compound & space group & system & functional & remark & result \\
\hline
γ-titanium monoaluminide & - & - & SCAN & - & density of states N(E) averaged over approximately EF ± 0.4 eV 0.788 states/eV per atom \\
cubic Ti6Pt7Al16 & Fm-3m & - & mBEEF & - & density of states N(E) averaged over approximately EF ± 0.4 eV 0.297 states/eV per atom \\
cubic PdAl & P213 & Cr on the Al site, 1/16 substitution & HSE06 & - & density of states N(E) averaged over approximately EF ± 0.4 eV 0.267 states/eV per atom; near-EF spin polarization 15.07 %; total magnetic moment per cell 2.944 μ_B; maximum local spin moment 3.704 μ_B \\
monoclinic Sc2Zr2Fe2Si3Ge & Cm & - & r2SCAN+rVV10 & - & density of states N(E) averaged over approximately EF ± 0.4 eV 0.623 states/eV per atom; enthalpy of mixing ΔH_mix from the C2/m end members ScZrFeGe2 and ScZrFeSi2 17.34 meV per atom \\
hexagonal Pt2Sn3 & P63/mmc & Ag on the Sn site (10-fold site), dopant: Ag, 16.7% & mTASK & - & density of states N(E) averaged over approximately EF ± 0.4 eV 0.297 states/eV per atom \\
triclinic ZrSnS3Se & P1 & - & r2SCAN+rVV10 & - & density of states N(E) averaged over approximately EF ± 0.4 eV 0.118 states/eV per atom \\
trigonal Y2Pd6P3 & P31m & neutral interstitial P, 33 atoms/cell & PBEsol & - & density of states N(E) averaged over approximately EF ± 0.4 eV 0.418 states/eV per atom \\
orthorhombic Ru2Cl5I & Amm2 & neutral Xe in an interstitial position, 32 atoms/cell & HISS & doubtful: the result may owe much to the strain of another method's geometry & density of states N(E) averaged over approximately EF ± 0.4 eV 0.120 states/eV per atom \\
PtNiCuRu & Imm2 & - & r2SCAN & doubtful & density of states N(E) averaged over approximately EF ± 0.4 eV 1.304 states/eV per atom \\
monoclinic Hf2Zr5NbN8 & P2/m & neutral antisite Nb on the Zr sublattice (site 2 of 2), 32 atoms/cell & BEEF-vdW & - & density of states N(E) averaged over approximately EF ± 0.4 eV 0.339 states/eV per atom \\
monoclinic Hf5C4N & C2/m & - & HSE06 & - & density of states N(E) averaged over approximately EF ± 0.4 eV 0.122 states/eV per atom \\
monoclinic HfZrTaTe2Se4 & Cm & - & LDA & - & density of states N(E) averaged over approximately EF ± 0.4 eV 0.446 states/eV per atom \\
tetragonal Y2ScGa9 & P4/mmm & - & HSEsol & - & density of states N(E) averaged over approximately EF ± 0.4 eV 0.317 states/eV per atom \\
tetragonal La5Au & P4/mmm & - & PBEsol & - & density of states N(E) averaged over approximately EF ± 0.4 eV 1.332 states/eV per atom \\
pyrite-type iridium(IV) oxide & - & - & vdW-DF-C09 & - & density of states N(E) averaged over approximately EF ± 0.4 eV 0.621 states/eV per atom \\
trigonal Au3Cu5Sn8 & P3m1 & neutral vacant Au site (site 1 of 3), 48 atoms/cell & BEEF-vdW & - & density of states N(E) averaged over approximately EF ± 0.4 eV 0.363 states/eV per atom \\
trigonal Sc2Au3In & P-3m1 & - & vdW-DF3-opt2 & - & density of states N(E) averaged over approximately EF ± 0.4 eV 0.528 states/eV per atom \\
tetragonal HfNi2Si2 & I4/mmm & Na on the Hf site, 1/5 substitution & PBEsol & - & density of states N(E) averaged over approximately EF ± 0.4 eV 0.568 states/eV per atom \\
HfZr5N6 & P-6m2 & Pb substituting for Zr (site 1 of 3), 1 in 20 & PBEsol & - & density of states N(E) averaged over approximately EF ± 0.4 eV 0.268 states/eV per atom \\
rhombohedral TiCoSi4 & R-3m & Ni on the Si site (6-fold site), 1/16 substitution & r2SCAN & - & density of states N(E) averaged over approximately EF ± 0.4 eV 0.423 states/eV per atom \\
BaSbAs2 & C2/m & Bi substituting for Sb, 1 in 8 & r2SCAN+SOC & - & density of states N(E) averaged over approximately EF ± 0.4 eV 0.102 states/eV per atom \\
tetragonal Ti12AgZn3 & P4/mmm & - & MS0 & - & density of states N(E) averaged over approximately EF ± 0.4 eV 1.210 states/eV per atom \\
SrGa2Al6 & P4/mmm & Ge substituting for Al (site 2 of 3), 1 in 24 & WC & - & density of states N(E) averaged over approximately EF ± 0.4 eV 0.435 states/eV per atom \\
Cu2C3S3 & P-1 & Ru substituting for Cu (site 2 of 3), 25% Ru & r2SCAN & - & density of states N(E) averaged over approximately EF ± 0.4 eV 0.291 states/eV per atom \\